AuBa4Cl2CuO4 (space group #12) was studied in r2SCAN, where its electron effective mass m* equals 0.87 m₀.
CuLaO2 (space group #166) was studied in PBEsol, where its electron effective mass m* equals 0.39 m₀.
Within r2SCAN, Pb3Se2Sn3Te4 (space group #12) (remark: doubtful) is found to have an electron effective mass m* of 0.14 m₀.
Within rev-vdW-DF2, LiGaSe2 (space group I-42d) is found to have an electron effective mass m* of 0.23 m₀.
Within PBEsol, BaCd3Se4 (space group #194) is found to have an electron effective mass m* of 0.26 m₀.
Within PBEsol, AsCuLi2 (space group #216) is found to have an electron effective mass m* of 0.07 m₀.
Within r2SCAN, CsRbS (space group #194) is found to have an electron effective mass m* of 0.32 m₀.
Within WC, AsBa2O6Ta (space group #225) is found to have an electron effective mass m* of 0.64 m₀.
Within PBEsol, Hf2SnGeO8 (space group Cmm2) is found to have an electron effective mass m* of 0.41 m₀.
Br4Cu2Zn (space group #121) was studied in SCAN+rVV10, where its electron effective mass m* equals 0.26 m₀.
Within r2SCAN, kesterite Cu2CdGeS4 (space group I-4) is found to have an electron effective mass m* of 0.14 m₀.
Within r2SCAN, CsS4TlY2 (space group #187) is found to have an electron effective mass m* of 0.78 m₀.
Within MS0, Au2Cl3Na (space group #139) (remark: doubtful: it relaxed to a cell whose proportions differ from the given one's by over 8%) is found to have an electron effective mass m* of 0.47 m₀.
Al2Cu2SeTe3 (space group #5) was studied in SOGGA, where its electron effective mass m* equals 0.13 m₀.
InGa2P2As (space group I-4m2) was studied in optB88-vdW, where its electron effective mass m* equals 0.04 m₀.
Within r2SCAN, HgNa2Se4Si (space group #121) is found to have an electron effective mass m* of 0.28 m₀.